HSE06 predicts that La2Zn4Al3Si [P-4m2] has a D(E) averaged from about 0.4 eV below to about 0.4 eV above E_F of 0.234 states/eV per atom.

r2SCAN predicts that the point defect v_Pd× (site 2 of 4) in YPd₉In₂ [#123] (24-atom host supercell) has a D(E) averaged from about 0.4 eV below to about 0.4 eV above E_F of 0.574 states/eV per atom.

PBEsol gives Mo₃Al₈ [#12] a D(E) averaged from about 0.4 eV below to about 0.4 eV above E_F of 0.200 states/eV per atom.

MVS predicts that hexagonal BaFeO₃ has a D(E) averaged from about 0.4 eV below to about 0.4 eV above E_F of 0.305 states/eV per atom, a spin polarization near the Fermi level of 14.17 % and a max. atomic spin moment m_s of 3.861 Bohr magnetons.

rev-vdW-DF2 predicts that Zr₆GaBi₂ [#189] has a D(E) averaged from about 0.4 eV below to about 0.4 eV above E_F of 0.501 states/eV per atom.

HSE06 predicts that AgCuGa [#187] has a D(E) averaged from about 0.4 eV below to about 0.4 eV above E_F of 0.249 states/eV per atom.

PBEsol gives the point defect v_Sb× (8-fold site) in LaAgSb₂ [#129] (32-atom host supercell) (remark: doubtful) a D(E) averaged from about 0.4 eV below to about 0.4 eV above E_F of 0.300 states/eV per atom.

r2SCAN gives the point defect v_Ni× in EuNiGe₃ [#107] (25-atom host supercell) a D(E) averaged from about 0.4 eV below to about 0.4 eV above E_F of 0.950 states/eV per atom, a spin polarization near the Fermi level of 66.86 %, a total spin moment m_s of the cell of 33.96 Bohr magnetons and a max. atomic spin moment m_s of 6.808 Bohr magnetons.

r2SCAN predicts that Hf substituting for Ti in Ti4Co7Ge6 [Im-3m] (1 in 8) has a D(E) averaged from about 0.4 eV below to about 0.4 eV above E_F of 0.697 states/eV per atom.

PBEsol predicts that calcium subnitride [#166] has a D(E) averaged from about 0.4 eV below to about 0.4 eV above E_F of 0.308 states/eV per atom.

HSE06 gives Pt₃Ni₃Ge₄ [#38] a D(E) averaged from about 0.4 eV below to about 0.4 eV above E_F of 0.300 states/eV per atom.

OFR2 predicts that the point defect Cu_Mg in MgHfAl₂ [#123] (1 of 8 replaced) has a D(E) averaged from about 0.4 eV below to about 0.4 eV above E_F of 0.311 states/eV per atom.

r2SCAN+rVV10 predicts that the point defect Li_Ge in tantalum digermanide [#153] (1 of 18 replaced) has a D(E) averaged from about 0.4 eV below to about 0.4 eV above E_F of 0.281 states/eV per atom.

vdW-DF2 predicts that TiBiAl2O6 [R3] has a D(E) averaged from about 0.4 eV below to about 0.4 eV above E_F of 0.379 states/eV per atom, a spin polarization near the Fermi level of 98.43 % and a max. atomic spin moment m_s of 0.876 Bohr magnetons.

PBEsol gives β-niobium hemicarbide a D(E) averaged from about 0.4 eV below to about 0.4 eV above E_F of 0.500 states/eV per atom.

PBEsol predicts that the point defect Pb_Ge in Zr₄Ru₇Ge₆ [#229] (1 of 12 replaced) has a D(E) averaged from about 0.4 eV below to about 0.4 eV above E_F of 0.575 states/eV per atom.

rVV10 predicts that Sc3In2Al [P4/mmm] has a D(E) averaged from about 0.4 eV below to about 0.4 eV above E_F of 0.849 states/eV per atom.

optB88-vdW predicts that Na₂LiAu₃ [#194] has a D(E) averaged from about 0.4 eV below to about 0.4 eV above E_F of 0.247 states/eV per atom.

PBEsol+D3(BJ) gives the point defect Ga_As× in Ga₄N₂PAs [#6] (32-atom host supercell) a D(E) averaged from about 0.4 eV below to about 0.4 eV above E_F of 0.108 states/eV per atom.

HSEsol predicts that molybdenum monophosphide [#187] has a D(E) averaged from about 0.4 eV below to about 0.4 eV above E_F of 0.294 states/eV per atom.

PBEsol predicts that the point defect Sr_Ca in Ca₂Pd₃Zn [#166] (1 of 8 replaced) has a D(E) averaged from about 0.4 eV below to about 0.4 eV above E_F of 0.340 states/eV per atom.

r2SCAN+SOC gives the point defect Ge_As in La₂Ir₄AsP₃ [#115] (1 of 4 replaced) a D(E) averaged from about 0.4 eV below to about 0.4 eV above E_F of 0.446 states/eV per atom.

rev-vdW-DF2 predicts that Ba₂AgIn₇ [#115] has a D(E) averaged from about 0.4 eV below to about 0.4 eV above E_F of 0.384 states/eV per atom.

HSE06 predicts that a neutral Si-on-Ge antisite (site 4 of 4) in SnSiGe2 [P3m1] (32-atom cell) has a D(E) averaged from about 0.4 eV below to about 0.4 eV above E_F of 0.141 states/eV per atom.

r2SCAN+D3(BJ) predicts that HfZrVS₆ [#146] has a D(E) averaged from about 0.4 eV below to about 0.4 eV above E_F of 0.346 states/eV per atom, a spin polarization near the Fermi level of 84.53 % and a max. atomic spin moment m_s of 1.179 Bohr magnetons.

rVV10 predicts that Bi substituting for Se (site 7 of 10) in ZrSnPt3Se10 [P3m1] (1 in 30) has a D(E) averaged from about 0.4 eV below to about 0.4 eV above E_F of 0.265 states/eV per atom.

HSE06 gives the point defect In_Al (next to 2 Ni and 6 Ru) in Ru₆NiAl₇ [#148] (1 of 14 replaced) a D(E) averaged from about 0.4 eV below to about 0.4 eV above E_F of 0.395 states/eV per atom.

PBEsol gives Au substituting for Ta in D022 TaAl3 [I4/mmm] (1 in 9) a D(E) averaged from about 0.4 eV below to about 0.4 eV above E_F of 0.235 states/eV per atom.

SOGGA predicts that the point defect v_Sb× (next to 5 Ag, 2 In and 2 Sn) in Ag₁₀In₃SnSb₂ [#6] (32-atom host supercell) has a D(E) averaged from about 0.4 eV below to about 0.4 eV above E_F of 0.345 states/eV per atom.

TM predicts that AuAsTe [P21/c] has a D(E) averaged from about 0.4 eV below to about 0.4 eV above E_F of 0.254 states/eV per atom.

LDA gives the point defect v_Ti× (site 1 of 2) in TiTaC [#160] (24-atom host supercell) a D(E) averaged from about 0.4 eV below to about 0.4 eV above E_F of 0.556 states/eV per atom.

SOGGA gives HfFeAuSi₂ [#119] a D(E) averaged from about 0.4 eV below to about 0.4 eV above E_F of 0.605 states/eV per atom.